DFT results

Within r2SCAN+rVV10//rev-vdW-DF2, the reaction CH3CHCHC* → CH2CHCHC* + H* on Ru(10-11) (remark: not checked against measurements) is found to have a reaction energy E<sub>rxn</sub>, non-interacting separate adsorbates of -0.73 eV. the second transition state in the aqueous cleavage of the Si-C bond of Si(OH)3-CH2OH (a cluster model of a low-k film, as made or after a plasma) by HF2⁻ (3 further explicit waters, etchant at 1 mol/L, associative path; at this point: Si-C breaks and H transfer) was studied in ωB97M-V/SMD//B3LYP-D4, where its bond order (Wiberg) of the Si–C linkage to the departing fragment equals 0.34, its central Si atomic charge (IAO) equals 1.87 e and its IAO charge on the leaving C equals -0.51 e. titanium-doped In<sub>2</sub>O<sub>3</sub> (Ia-3) containing 9.5×10²⁰ cm⁻³ of substitutional Ti_In (3.12% of that sublattice) (neutral dopant in a periodic supercell, site coordinated by 6 O, undoped r2SCAN lattice parameters, site symmetry 2, without SOC) was studied in LAK on r2SCAN geometries (remark: not checked against measurements; another form is close in energy, and other methods may prefer it), where its center of the conduction-band Ti d level relative to the valence band edge equals 3.81 eV, its Ti d-band minimum in the conduction band (relative to E<sub>V</sub>) equals 3.54 eV, its upper edge of the titanium d resonance in the conduction band with respect to the valence-band maximum equals 4.28 eV, its electron filling of the titanium d level resonant with the conduction band equals 0.0 % and its degree of localisation on Ti of the Ti d level in the conduction band equals 70 %. gas-phase dissociative attachment (e + IrO<sub>2</sub>(OH)<sub>2</sub> → OH + IrO<sub>2</sub>(OH)⁻) was studied in CCSD(T)//ωB97X-D3(BJ) (remark: not checked against measurements; some of this molecule's thresholds have a large triples correction), where its thermodynamic energy threshold E<sub>thr</sub> at 0 K equals -0.63 eV. Within transition-state theory on rev-vdW-DF2//r2SCAN+rVV10, the reaction O-H* + RuO4 → O-RuO3(OH)* on OH-terminated 4H-SiC(0001) (one OH per surface Si atom) (0.98 nm² periodic slab, gas held at 10 Pa) (remark: this method missed its lab check on sticking probabilities; a higher saddle may lie on the way; an electron probably moves on adsorption; on the hexagonally stacked one of this polytype's two terraces; the path was followed in a higher electronic state) is found to have an Arrhenius activation energy for reaction from the adsorbed state (250 °C) of 1.27 eV, a decadic logarithm of the rate coefficient in s⁻¹ for reaction out of the adsorbed state at 250 °C of -0.6 and a log10 of the gross forward rate per site in s⁻¹ at 250 °C, not corrected for the reverse reaction of -9.9. Within r2SCAN on r2SCAN+rVV10 geometries, the reaction Si-O + HBr → Si-Br + H-O of one molecule with one Si-O bond in porous carbon-doped oxide (SiCOH) with a methyl-to-silicon ratio of 2:3 (Si<sub>27</sub>C<sub>18</sub>O<sub>45</sub>H<sub>54</sub> supercell) (scission of a representative 1.61 Å bond, with 4 O around the attacked silicon and 2 Si subtending 143° at the leaving oxygen) (remark: barely checked against measurements; the glass is a bond-switching model; probably about 0.2 eV too low, to judge by coupled cluster on molecules; the highest of 2 saddles) is found to have a transition state energy E<sub>TS</sub> (referenced to the free gas and pristine glass) of 1.50 eV and a ΔE‡ relative to the molecule's lowest minimum beside the bond of 1.68 eV. The reaction NH2* + triazole → C2H2N3* + NH3 (triazole = 1,2,4-triazole) on amorphous Si3N4 with 4.3 NH2 and 4.3 NH per nm² (1.16 nm² cell) was studied in optB88-vdW//r2SCAN+rVV10 (remark: not checked against measurements; its edge-sharing tetrahedra may be unusually reactive; one patch of a glass that a learned potential made; the slab has a lower form), where its ΔE<sub>rxn</sub> (separated reactants → adsorbed products) equals -0.84 eV, its E(separated products) − E(separated reactants) equals -0.36 eV and its energy cost of desorbing the volatile by-product equals 0.48 eV. adsorbed CH<sub>3</sub>C(CH)CH on ε-TaN(10-11) (N termination) was studied in r2SCAN+rVV10//rev-vdW-DF2 (remark: the same calculation in rev-vdW-DF2 missed its lab check), where its formation energy ΔE<sub>f</sub> with respect to gaseous CH<sub>4</sub> and H<sub>2</sub> equals 2.59 eV. Within HSE06 on r2SCAN geometries, an O atom (bonded to 1 In and 3 Zn at 1.93 to 2.19 Å) in amorphous In-Ga-Zn-O (In:Ga:Zn = 5:1:6) (quenched structure 1, no defects) (remark: such values missed their lab check; a learned potential made the glass) is found to have a ¹⁷O quadrupole coupling constant (C_Q) of -2.46 MHz. Within transition-state theory on rev-vdW-DF2//r2SCAN+rVV10 (no better than guessing on published processes), the initial uptake of MoO2Cl2 after the inhibitor (diethylamino)trimethylsilane (100 Pa; a full layer wherever it stays) on bare Mo(110) versus amorphous SiO2 with 4.1 OH per nm² (precursor at 10 Pa) (remark: this method missed its lab check on sticking probabilities; first steps on ideal surfaces, not a film's selectivity; one patch of a glass that a learned potential made; the slab has a lower form; this approach missed its lab check on selectivity; uptake on Mo(110) is rough) is found to have a base-10 logarithm of the uptake rate on Mo(110) relative to SiO<sub>2</sub> at 250 °C of 11.7. Within ωB97M-V/SMD//B3LYP-D4, the second transition state in the aqueous cleavage of the Si-O bond of Si(CH3)(OH)2-OSiH3 (a cluster model of a low-k organosilicate) by HO2⁻ (keeping its O-O bond) (3 further explicit waters, etchant at 1 mol/L, associative path; at this point: Si-O breaks) is found to have a bond order (Wiberg) of the Si–O linkage to the departing fragment of 0.22, a central Si atomic charge (IAO) of 1.77 e and an IAO charge on the leaving O of -1.02 e. Within B3LYP-D4/C-PCM, the first transition state in the aqueous cleavage of the Ge-N bond of Ge(OH)3-NHGeH3 (a cluster model of germanium oxynitride) by HF2⁻ (3 further explicit waters, etchant at 1 mol/L, associative path; at this point: Ge-F forms) is found to have a Ge–N distance to the leaving group of 1.918 Å, an imag. freq. (abs. value) of 117 1/cm, a forming Ge–F bond distance of 2.478 Å and an angle between the incoming and leaving groups at the reaction center of 74 degrees. Within collision-limit rate theory on PW6B95-D3(BJ)//ωB97X-D3(BJ), gas-phase ligand exchange between Co(TMEDA)Cl<sub>2</sub> and BH<sub>3</sub> to give CoH(TMEDA)Cl and BH<sub>2</sub>Cl (tmeda: tetramethylethylenediamine) (remark: not checked against measurements; no saddle was found, and the real rate may be far lower) is found to have a decadic logarithm of an upper limit on the reaction rate constant in cm³ per molecule per second at 100 °C in the high-pressure limit of -19.7, a decadic logarithm of an upper limit on the reaction rate constant in cm³ per molecule per second at 200 °C in the high-pressure limit of -17.2, a decadic logarithm of an upper limit on the reaction rate constant in cm³ per molecule per second at 300 °C in the high-pressure limit of -15.5 and a decadic logarithm of an upper limit on the reaction rate constant in cm³ per molecule per second at 400 °C in the high-pressure limit of -14.3. Within r2SCAN, wurtzite Al0.83Sc0.17N with In on 8.33% of the cation sites (stress-free, one quasi-random Al36Sc8In4N48 cell, single domain) (remark: not checked against measurements) is found to have an elastic modulus C11 of 332 GPa, an elastic modulus C12 of 140 GPa, an elastic modulus C13 of 120 GPa, an elastic modulus C33 of 284 GPa and an elastic modulus C44 of 101 GPa. Within rev-vdW-DF2, Mo(CH3C(CH2)(CH3)N) adsorbed on Mo/N-terminated β-Mo2N(001) is found to have a net Bader charge of the adsorbate of -0.68 e, a work-function difference between the surface with and without the adsorbate, one adsorbate per 1.08 nm² of -0.28 eV and a wavenumber of the stiffest harmonic adsorbate mode of 3014 1/cm. Within transition-state theory on rev-vdW-DF2//r2SCAN+rVV10, the reaction Mo(MeCp)(CO)2(NO) → O* + C8H7MoNO2* (Mo(MeCp)(CO)2(NO) = dicarbonyl(methylcyclopentadienyl)(nitrosyl)molybdenum) at a full inhibitor layer of aniline (bound by aniline → C6H6N* + ½ H2; 2.0 per nm²), less one molecule per cell, on clean tungsten (110) surface (1.48 nm² periodic slab, gas held at 10 Pa) (remark: not checked against measurements; with estimated vibrations) is found to have an Arrhenius activation energy for reaction from the adsorbed state (250 °C) of 0.57 eV, a decadic logarithm of the rate coefficient in s⁻¹ for reaction out of the adsorbed state at 250 °C of 7.6, a log10 of the reverse rate constant in s⁻¹ at 250 °C of -18.9 and a log10 of the reaction probability at 250 °C of 0.0. Within r2SCAN + Landauer transport, P at the Σ3(111)[1-10] coherent twin boundary in fcc Ir (substitutional at Ir site, 5.21 solute atoms/nm²) (remark: this method missed its lab check on pure metals' clean boundaries; may not be converged) is found to have a change in specific resistance relative to the clean grain boundary of 0.478 fΩ m², a Sharvin-corrected specific resistance of 0.576 fΩ m², an average electron reflection coefficient of 52.2 % and an area-normalised Landauer conductance, G/A of 0.9060 ×10¹⁵ S/m². Within r2SCAN, an In atom (bonded to 5 O at 2.05 to 2.22 Å) in low-density amorphous InGaZnO<sub>4</sub> (5.53 g/cm³) (quenched structure 3, no defects) (remark: such values missed their lab check, which had only other elements; a learned potential made the glass) is found to have a ¹¹⁵In quadrupole coupling C_Q (eQV_zz/h) of 150 MHz and a quadrupolar asymmetry of 0.82. The reaction Si-O + HCl → Si-Cl + H-O of one molecule with one Si-O bond in P-doped silica glass (PSG, atomic P/Si = 1/8, Si<sub>32</sub>P<sub>4</sub>O<sub>74</sub> supercell) (scission of a representative 1.61 Å bond, with 4 O around the attacked silicon and 2 Si subtending 158° at the leaving oxygen) was studied in PBE0-D3(BJ) on r2SCAN+rVV10 geometries (remark: barely checked against measurements; the glass is a bond-switching model; probably about 0.2 eV too low, to judge by coupled cluster on molecules), where its transition state energy E<sub>TS</sub> (referenced to the free gas and pristine glass) equals 1.91 eV and its ΔE‡ relative to the molecule's lowest minimum beside the bond equals 2.22 eV. Within rev-vdW-DF2//PBE0-D3(BJ), the gas-phase reaction Si(CH3)3(OH) → Si(CH2)(CH3)2 + H2O (remark: the same calculation in ωB97M-V missed its lab check on main-group barriers; the saddle lies below the separated products) is found to have an enthalpy of activation at 298 K for a single step of 278.2 kJ mol⁻¹. Within r2SCAN+rVV10, one Kr atom in amorphous SiO2 of low density (at one cell's lowest site, centred 3.5 Å from the nearest atom of the undisturbed glass, closest contact Kr to O 3.50 Å, at rest) (remark: the glass is a bond-switching model) is found to have a net Bader charge of the krypton atom of 0.01 e, a largest atomic displacement u<sub>max</sub> (glass atoms only) of 0.02 Å and a strain energy E<sub>strain</sub> of the host glass of 0.00 eV. a 6-atom Ta cluster on bare MgO(100) (unreacted with the surface) was studied in rev-vdW-DF2 (remark: the same calculation in r2SCAN+rVV10 missed its lab check; the program warned about an electronic state; the flat form isn't level), where its energy of the heaped or upright form less the flat-lying form equals -1.89 eV. an O vacancy near the interface of Al2O3 on GaN(0001) (3.2 Å into the amorphous Al2O3 from interface 2, the N face, (000-1), of GaN against Al2O3, at a site bonded to 3 Al) was studied in r2SCAN (remark: one site in one model; shallow levels aren't counted; includes a wider rearrangement of the stack; a lower structure may be missing), where its stable charge state q at E<sub>F</sub> = E<sub>V</sub> (GaN) equals 2 e and its stable charge q at the GaN conduction-band edge Fermi level position equals 1 e. Within r2SCAN, substitutional W on the Ga site in ZB GaAs (net charge: +1, number of unpaired electrons: 2) is found to have a distance of the tungsten atom from its nominal lattice position of 0.00 Å. LiPdH [#123] (after r2SCAN structural relaxation) was studied in HSE06, where its ρ₀λ product along a (constant mean free path approximation) equals 15.3 ×10⁻¹⁶ Ω m², its ρλ along the c axis at constant λ equals 15.4 ×10⁻¹⁶ Ω m² and its ρ<sub>0λ</sub> from the directionally averaged conductivity in the constant-mean-free-path approximation equals 15.4 ×10⁻¹⁶ Ω m². Within ωB97X-D3(BJ), the transition state of the gas-phase reaction Si(CH3)3(NHSi(CH3)3) + SiH(OSiH3)3 → SiH(CH3)3 + Si(CH3)3(NHSi(OSiH3)3) (singlet path; second reactant: a molecular model of a hydride; surface modeled: silica) is found to have a forming Si–N bond length of 1.79 Å and a BO_Mayer(Si–N) of the forming bond of 0.91. the dissociation of SiH<sub>2</sub>(SH)⁻ into SiH(SH)⁻ and H in the gas phase was studied in ωB97M-V//ωB97X-D3(BJ) (remark: not checked against measurements), where its energy change on dissociation at 0 K equals 3.24 eV. Within harmonic transition-state theory on RPBE//rev-vdW-DF2, the formation of Mo(PF<sub>3</sub>)<sub>4</sub>* and PF<sub>3</sub>* from Mo(PF<sub>3</sub>)<sub>5</sub>* on (10-11)-oriented hexagonal MoSi<sub>2</sub> with a terminating Si layer is found to have a 200 °C forward rate constant, log10(k/s⁻¹) of 7.0, a 300 °C forward rate constant, log10(k/s⁻¹) of 8.2, a 400 °C forward rate constant, log10(k/s⁻¹) of 9.0 and a 300 °C reverse rate constant per site at unit coverages, log10(k/s⁻¹) of 4.8. Within PBE0-D3(BJ), gaseous Ga(NH2)2(NMe2) is found to have a min. d(Ga-N) (central atom–ligand) of 1.810 Å, a maximum centre–ligand Ga–N bond distance of 1.818 Å, an IAO atomic charge at the Ga center of 1.02 e and a net Bader charge on the Ga center of 1.68 e. Within HSE06, YRhB<sub>4</sub> [#55] (r²SCAN geometry, c < a < b setting) is found to have an areal ballistic conductance for transport normal to the (111) plane of 0.235 ×10¹⁵ S/m². the gas-phase reaction Si5H12 + H2O → Si(SiH3)3(OH) + SiH4 was studied in transition-state theory on ωB97M-V//PBE0-D3(BJ) (remark: not checked against measurements; the barrier from the reactants' complex may be much higher), where its lg(k′/s⁻¹) at 200 °C and 100 Pa coreactant partial pressure, pseudo-first-order equals -16.1, its lg(k′/s⁻¹) at 300 °C and 100 Pa coreactant partial pressure, pseudo-first-order equals -12.6 and its lg(k′/s⁻¹) at 400 °C and 100 Pa coreactant partial pressure, pseudo-first-order equals -10.1. the elementary step SiH<sub>2</sub>I* + * → SiHI* + H* on NiSi<sub>2</sub>(111) with Si termination was studied in rev-vdW-DF2, where its breaking Si-H bond distance at the TS equals 1.71 Å, its TS imaginary mode frequency with a frozen slab (absolute value) equals 50 1/cm, its Bader charge on the adsorbate in the transition state (net) equals -0.36 e and its zero-point energy contribution to the forward activation barrier equals -0.06 eV.